DFT results

rev-vdW-DF2 gives Sn3VS2Se6 (P3m1) a ρ of 5.464 g/cm3, a mean nearest-neighbour distance of 2.641 Å, a lattice parameter a of 3.747 Å, a c lattice constant of 23.62 Å and a ⟨d⟩ from the Sn site to its 6 NNs of 2.698 Å.